Computed values

Compound  Symmetry  Case  Functional  Remark  Result
(100)-oriented O'3-sodium nickel dioxide surface  C2/m, no. 12  film thickness 7.5 Å  r²SCAN  doubtful: the cell's symmetry or starting geometry may have kept it from a lower structure  work function Φ 5.78 eV
(110)-oriented Co3Fe surface  P4/mmm, no. 123  film thickness 7.1 Å  CHGNet 0.3.0 (machine-learned potential)  -  specific surface energy 1.53 J m⁻²